Computed values

When monoclinic Sr₂Cu₂TeO₆Br₂ (P2₁/c) (T/K = 600) is calculated with DFT (r2SCAN), the lattice thermal conductivity κ_L is 0.85 W/mK, the isotopically pure lattice thermal conductivity is 0.85 W/mK, the lattice thermal conductivity at a crystallite size of 100 nm is 0.79 W/mK, the lattice contribution to the thermal diffusivity is 0.39 mm²/s, the constant-volume volumetric heat capacity ρc_v is 2.20 MJ/(m³ K) and the heat-capacity-weighted anharmonic phonon linewidth as a percentage of frequency is 6.7.

When orthorhombic Fe3B (Pnma) (at 600 K) is calculated with DFT (r2SCAN) (remark: metallic, and in good metals electrons carry most of the heat; by PBEsol, their part is 7.5 W/(m K) at 300 K; the lattice part leaves out scattering by electrons, so may be too high), the κ_lat (a axis) is 6.5 W/mK, the phonon thermal conductivity along b is 5.8 W/mK and the lattice thermal conductivity κ_l in the c direction is 4.4 W/mK.

When SmOF (R-3m) (at 300 K) is calculated with DFT (r2SCAN), the lattice thermal conductivity κ_L is 7.6 W/mK, the isotopically pure lattice thermal conductivity is 7.7 W/mK, the lattice thermal conductivity at a crystallite size of 100 nm is 5.0 W/mK, the lattice contribution to the thermal diffusivity is 3.1 mm²/s, the constant-volume volumetric heat capacity ρc_v is 2.46 MJ/(m³ K) and the heat-capacity-weighted anharmonic phonon linewidth as a percentage of frequency is 2.3.

In experiments on LuVO4 (I41/amd), the thermal conductivity is 7.5 W/(m K) (single crystal, along a, undoped, approximate literature average) and the thermal conductivity is 9.77 W/(m K) (zircon type, along c). When zircon lutetium orthovanadate (T/K = 300) is calculated with DFT (r2SCAN), the κ_lat (a axis) is 6.4 W/mK, the phonon thermal conductivity along b is 6.4 W/mK and the lattice thermal conductivity κ_l in the c direction is 7.8 W/mK.

When PdCrTiO6 (P42nm) (at 600 K) is calculated with DFT (r2SCAN), the lattice thermal conductivity κ_L is 3.1 W/mK, the isotopically pure lattice thermal conductivity is 3.1 W/mK, the lattice thermal conductivity at a crystallite size of 100 nm is 2.8 W/mK, the lattice contribution to the thermal diffusivity is 0.83 mm²/s, the constant-volume volumetric heat capacity ρc_v is 3.74 MJ/(m³ K) and the heat-capacity-weighted anharmonic phonon linewidth as a percentage of frequency is 6.7.

When monoclinic Ba₂Ni₃O₈ (C2/m) (T/K = 300) is calculated with r2SCAN+U, the lattice thermal conductivity κ_L is 9.0 W/mK, the isotopically pure lattice thermal conductivity is 9.2 W/mK, the lattice thermal conductivity at a crystallite size of 100 nm is 5.8 W/mK, the lattice contribution to the thermal diffusivity is 3.8 mm²/s, the constant-volume volumetric heat capacity ρc_v is 2.38 MJ/(m³ K) and the heat-capacity-weighted anharmonic phonon linewidth as a percentage of frequency is 0.93.

We ran r2SCAN+U on monoclinic CaW₂O₆ (C2/m) (T/K = 300) and found that its lattice thermal conductivity κ_L is 6.1 W/mK, its isotopically pure lattice thermal conductivity is 6.1 W/mK, its lattice thermal conductivity at a crystallite size of 100 nm is 4.4 W/mK, its lattice contribution to the thermal diffusivity is 2.6 mm²/s, its constant-volume volumetric heat capacity ρc_v is 2.36 MJ/(m³ K) and its heat-capacity-weighted anharmonic phonon linewidth as a percentage of frequency is 1.9.

We ran DFT (r2SCAN) on trigonal barium zinc niobate (P-3m1) (T/K = 600) and found that its κ_lat (a axis) is 2.3 W/mK, its phonon thermal conductivity along b is 2.3 W/mK and its lattice thermal conductivity κ_l in the c direction is 2.0 W/mK.

We ran r2SCAN+U on triclinic MgMn₂GaO₆ (P1) (T/K = 300) and found that its κ_lat (a axis) is 11 W/mK, its phonon thermal conductivity along b is 11 W/mK and its lattice thermal conductivity κ_l in the c direction is 12 W/mK.

We ran DFT (r2SCAN) on ν-DyBO3 (P-1) (at 300 K) and found that its lattice thermal conductivity κ_L is 3.2 W/mK, its isotopically pure lattice thermal conductivity is 3.2 W/mK, its lattice thermal conductivity at a crystallite size of 100 nm is 2.5 W/mK, its lattice contribution to the thermal diffusivity is 1.3 mm²/s, its constant-volume volumetric heat capacity ρc_v is 2.45 MJ/(m³ K) and its heat-capacity-weighted anharmonic phonon linewidth as a percentage of frequency is 2.6.

In the lab, Cu2GeS3 (high-temperature modification, F-43m) shows a thermal conductivity of 1.2 W/(m K) (sample with excess chalcogen). We ran DFT (r2SCAN) on orthorhombic copper germanium sulfide (Cmc2₁) (T/K = 300) and found that its lattice thermal conductivity κ_L is 6.9 W/mK, its isotopically pure lattice thermal conductivity is 6.9 W/mK, its lattice thermal conductivity at a crystallite size of 100 nm is 2.9 W/mK, its lattice contribution to the thermal diffusivity is 3.3 mm²/s, its constant-volume volumetric heat capacity ρc_v is 2.05 MJ/(m³ K) and its heat-capacity-weighted anharmonic phonon linewidth as a percentage of frequency is 3.3.

When SrYCuS3 (Pnma) (at 300 K) is calculated with DFT (r2SCAN), the lattice thermal conductivity κ_L is 2.4 W/mK, the isotopically pure lattice thermal conductivity is 2.5 W/mK, the lattice thermal conductivity at a crystallite size of 100 nm is 1.9 W/mK, the lattice contribution to the thermal diffusivity is 1.4 mm²/s, the constant-volume volumetric heat capacity ρc_v is 1.76 MJ/(m³ K) and the heat-capacity-weighted anharmonic phonon linewidth as a percentage of frequency is 1.9.